Calculated properties

formula & space group & system & method & remark & result \\
\hline
non-crystalline Al$_{2}$O$_{3}$ layer over a non-crystalline InGaZnO$_{4}$ underlayer & - & O atom (bonded to 1 S at 1.71 Å, 1 Al at 1.84 Å and 1 In at 2.15 Å; bonded to the added S; at the interface) at an O vacancy with added S (charge +2; 0.7 Å into the amorphous InGaZnO4 from the interface) in a stack & HSE06 ΔSCF & atoms' shifts narrowly missed their lab check; one small model of the interface; includes a wider rearrangement of the stack; atoms move off their sites & core-level O 1s binding-energy shift (relative to the mean line inside the atom's own layer without the defect) 1.57 eV \\
alpha-quartz GeO$_{2}$ & P3$_{1}$21, No. 152 & pair made of interstitial H and interstitial H, charge 0, atom: O with 2 Ge at 1.74 to 1.75 Å, 2.2 Å from the defect & PBEsol ΔSCF on r²SCAN geometries & such values missed their lab check & core-level O 1s binding-energy shift (relative to the perfect crystal) -0.12 eV \\
monoclinic-phase (001) HfO$_{2}$ on top of a-SiO$_{2}$ & - & O atom (bonded to 2 Hf at 1.90 to 1.99 Å with an angle of 116°; 3.6 Å from the defect's centre; 0.2 Å into the monoclinic HfO2 from the interface) at Y on Hf's site (charge -1; 0.9 Å into the monoclinic HfO2 from the interface) in a stack & PBEsol ΔSCF on HSE06 geometries & atoms' shifts narrowly missed their lab check; one small model of the interface & core-level O 1s binding-energy shift (relative to the same atom without the defect) -0.48 eV; initial-state part of the O 1s shift (relative to the same atom without the defect) -0.49 eV; final-state (screening) part of the O 1s shift (relative to the same atom without the defect) 0.01 eV \\
amorphous Ga2O3 & - & O atom (neighbours Ga at 1.78 Å (which has 4 O), Ga at 1.82 Å (4 O); 2.41 Å from the defect) at interstitial H (charge -1; as H on metal; nearest metals Ga at 1.6 Å, Ga at 1.8 Å, Ga at 2.8 Å, Ga at 2.9 Å and Ga at 3.0 Å) & HSE06 ΔSCF on r²SCAN geometries & not checked against measurements; a learned potential made the glass; usually not the lowest form at this charge; without the cell's charged background, about 0.2 eV higher per unit of positive charge & core-level O 1s binding-energy shift (relative to its element's mean in the defect-free film) -1.11 eV \\
indium zinc oxide (amorphous, 2 In per 1 Zn) & - & O atom (neighbours Zn at 1.86 Å (which has 4 O), In at 2.09 Å (5 O), In at 2.09 Å (6 O)), pristine, quenched model 6 & r²SCAN ΔSCF & not checked against measurements; a learned potential made the glass & core-level O 1s binding-energy shift (relative to its element's mean in the defect-free film) -0.05 eV \\
non-crystalline Al$_{2}$O$_{3}$ layer over a non-crystalline In$_{3}$GaZn$_{2}$O$_{8}$ underlayer & - & O atom (bonded to 1 Zn at 1.95 Å and 2 In at 2.05 to 2.19 Å; 2.8 Å from the defect's centre; 6.5 Å into the amorphous In3GaZn2O8 from the other interface) at Al on In's site with added H (charge +1; 6.9 Å into the amorphous In3GaZn2O8 from the interface) in a stack & HSE06 ΔSCF & atoms' shifts narrowly missed their lab check; one small model of the interface & core-level O 1s binding-energy shift (relative to the mean line inside the amorphous In3GaZn2O8 without the defect) 0.18 eV \\
a-In–Ga–Zn–O with cation ratio In:Ga:Zn = 1:3:2 & - & O atom (of a hydroxyl; neighbours Ga at 1.91 Å (which has 5 O), Zn at 2.07 Å (5 O); H at 0.971 Å; 0.97 Å from the defect) at interstitial H (charge +1; as a hydroxyl; nearest metals Ga at 2.3 Å, Ga at 2.4 Å, Zn at 2.5 Å, Zn at 2.9 Å and Ga at 3.1 Å) & LAK ΔSCF on r²SCAN geometries & a learned potential made the glass; includes a lasting rearrangement of the glass; without the cell's charged background, about 0.2 eV higher per unit of positive charge & core-level O 1s binding-energy shift (relative to its element's mean in the defect-free film) 0.84 eV \\
a-In–Ga–Zn–O with cation ratio In:Ga:Zn = 10:1:1 & - & O atom (neighbours In at 2.02 Å (which has 5 O), In at 2.08 Å (5 O), In at 2.12 Å (6 O)), pristine, quenched model 7 & r²SCAN ΔSCF & not checked against measurements; a learned potential made the glass & core-level O 1s binding-energy shift (relative to its element's mean in the defect-free film) -0.60 eV \\
amorphous SiO$_{2}$ layer between (110)-oriented molybdenum electrodes with an additional 1.8 oxygen atoms per square nanometre & - & O atom (bonded to 2 Si at 1.64 to 1.66 Å with an angle of 123°; 2.8 Å from the defect's centre; 3.2 Å into the amorphous SiO2 from the electrode's outer plane) at N on O's site (1.5 Å outside the electrode's outer plane) in a stack & r²SCAN ΔSCF & atoms' shifts narrowly missed their lab check; one small model of the interface; the stack has a lower, rebuilt form; the shift's zero is unsure by a few tenths of an eV & core-level O 1s binding-energy shift (relative to the mean line 3 to 5.5 Å from the metal in the amorphous SiO2 without the defect) -0.52 eV \\
indium zinc oxide (amorphous, 1 In per 3 Zn) & - & O atom (neighbours Zn at 1.91 Å (which has 4 O), Zn at 2.02 Å (5 O), In at 2.07 Å (3 O); 3.0 Å from the defect) at an O vacancy holding one H (charge -1; as H on metal; the missing O was bonded to 3 In and 1 Zn; nearest metals Zn at 1.8 Å, In at 1.9 Å, Zn at 2.0 Å, In at 2.8 Å and In at 3.7 Å) & HSE06 ΔSCF on r²SCAN geometries & not checked against measurements; a learned potential made the glass; it may ionize in a larger cell; metals trap two of the electrons, and in HSE06 such forms are almost never as stable as charge +1; includes a lasting rearrangement of the glass; without the cell's charged background, about 0.2 eV higher per unit of positive charge & core-level O 1s binding-energy shift (relative to its element's mean in the defect-free film) -1.73 eV \\
bare W(110) slab & - & O atom (bonded to 3 W of the surface) of reacted SOCl2 (split into S (on W), O (on W) and 2 × Cl (on W)), coverage = 0.88/nm2 & r²SCAN ΔSCF on r²SCAN+rVV10 geometries & not checked against measurements; other products may be lower & core-level O 1s binding-energy shift (relative to O bonded to S in gaseous SOCl2, after adding the adsorbate-free surface's work function) -3.71 eV; initial-state part of the O 1s shift (relative to O bonded to S in gaseous SOCl2, after adding the adsorbate-free surface's work function) -0.14 eV; final-state (screening) part of the O 1s shift (relative to O bonded to S in gaseous SOCl2, after adding the adsorbate-free surface's work function) -3.57 eV \\
relaxed-Si$_{0.75}$Ge$_{0.25}$(001)/SiO$_{2}$ heterostructure & - & O atom (bonded to 2 Si at 1.59 to 1.66 Å with an angle of 132°; 3.4 Å from the defect's centre; 1.3 Å into the amorphous SiO2 from the interface) at a Ge dangling bond (backed by three Si) (charge -1; 0.4 Å into the Si0.75Ge0.25 from the interface) in a stack & r²SCAN ΔSCF on HSE06 geometries & atoms' shifts narrowly missed their lab check; one small model of the interface; the alloy is an ordered stand-in & core-level O 1s binding-energy shift (relative to the mean line inside the amorphous SiO2 without the defect) -1.64 eV \\
Al$_{2}$O$_{3}$/4H-SiC(0001) stack & - & O atom (bonded to 3 Al at 1.76 to 1.94 Å; 5.4 Å from the defect's centre; 2.9 Å into the amorphous Al2O3 from the interface at the Si face (0001) of 4H-SiC) at interstitial H (charge +1; 4.0 Å into the amorphous Al2O3 from the interface at the Si face (0001) of 4H-SiC) in a stack & r²SCAN ΔSCF on HSE06 geometries & atoms' shifts narrowly missed their lab check; one small model of the interface & core-level O 1s binding-energy shift (relative to the same atom without the defect) 0.32 eV \\
amorphous In-Ga-Zn oxide (In:Ga:Zn = 1:2:1) & - & O atom (neighbours Ga at 1.81 Å (which has 4 O), Zn at 1.95 Å (4 O), In at 2.19 Å (6 O)), defect-free, quenched sample 7 & r²SCAN ΔSCF & not checked against measurements; a learned potential made the glass & core-level O 1s binding-energy shift (relative to its element's mean in the defect-free film) -0.36 eV \\
amorphous In-Zn oxide (In:Zn = 5:1) & - & O atom (of a hydroxyl; neighbours In at 2.24 Å (which has 6 O), In at 2.37 Å (6 O), In at 2.46 Å (6 O); H at 0.971 Å; 0.97 Å from the defect) at interstitial H (charge +1; as a hydroxyl; nearest metals In at 2.7 Å, Zn at 2.7 Å, In at 2.8 Å, In at 2.9 Å and In at 3.2 Å) & HSE06 ΔSCF on r²SCAN geometries & a learned potential made the glass; includes a lasting rearrangement of the glass; without the cell's charged background, about 0.2 eV higher per unit of positive charge & core-level O 1s binding-energy shift (relative to its element's mean in the defect-free film) 1.62 eV \\
a-In–Ga–Zn–O with cation ratio In:Ga:Zn = 5:1:3 & - & O atom (neighbours Ga at 1.92 Å (which has 4 O), Zn at 2.04 Å (4 O), Zn at 2.16 Å (5 O), In at 2.25 Å (5 O); 2.76 Å from the defect) at an O vacancy holding one H (charge +1; as H on metal; the missing O was bonded to 2 In and 2 Zn; nearest metals Zn at 1.8 Å, In at 2.2 Å, In at 2.2 Å, Zn at 2.9 Å and Zn at 3.5 Å) & r²SCAN ΔSCF & not checked against measurements; a learned potential made the glass; without the cell's charged background, about 0.2 eV higher per unit of positive charge & core-level O 1s binding-energy shift (relative to its element's mean in the defect-free film) 0.54 eV \\